According to r²SCAN+rVV10, MoCl5 adsorbed on a full inhibitor layer of (dimethylamino)dimethyl(3,3,3-trifluoropropyl)silane (bound by SiMe2(C2H4CF3)(NMe2) → SiC6H13NF3* + CH3*; 1.3 per nm²) on clean W(110) surface (surface cell area 1.48 nm²) (remark: not checked against measurements; the inhibitors move aside, over an unknown barrier) has a molecular ΔE_ads (negative for binding) of -5.93 eV.